First-principles data

We ran RPBE//rev-vdW-DF2 on Ir(CH$_2$CHCH$_2$)$_3$(ads) → Ir(CH$_2$CHCH$_2$)$_2$(CH$_2$CHCH)(ads) + H(ads) on Ir(111) at a NH precoverage of 5.6 nm⁻² (slab cell with a surface area of 1.61 nm²) (remark: the layer has a lower arrangement that the search missed; the search may have missed a lower arrangement of the layer; the reactant is unbound in this method, so this means little) and found that its activation energy (E$_a$) relative to the adsorbed reactant state is 1.26 eV.
We ran RPBE//rev-vdW-DF2 on the reaction Ru(Me-amd)2(CO)2* → Ru(Me-amd)(CO)2* + Me-amd* on Ru(0001) (Me-amd: N,N'-dimethylacetamidinate) (remark: DFT didn't follow the whole path; the top lies below the separated reactants or products) and found that its activation energy (E$_a$) relative to the adsorbed reactant state is -0.04 eV and its transition-state energy relative to the gas-phase reactant is -0.83 eV.
When HCOOH(ads) → HCOO(ads) + H(ads) on Mo(110) at a (CH$_3$)$_3$CN precoverage of 1.7 nm⁻² (slab cell with a surface area of 1.75 nm²) is calculated with RPBE//rev-vdW-DF2 (remark: further bonds break past the saddle), the activation energy (E$_a$) relative to the adsorbed reactant state is 0.48 eV and the reverse reaction barrier with respect to separately adsorbed products is 1.72 eV.
When the reaction Rh(Me-amd)(CO)2* → Rh(Me-amd)(CO)* + CO* on Rh(111) precovered with 6.4 CH3 per nm² (1.57 nm² cell, Me-amd: N,N'-dimethylacetamidinate) is calculated with RPBE//rev-vdW-DF2 (remark: the saddle has no imaginary mode on a rigid slab), the activation energy (E$_a$) relative to the adsorbed reactant state is 0.17 eV and the transition-state energy relative to that on the clean surface, both referenced to the gas phase is 0.76 eV.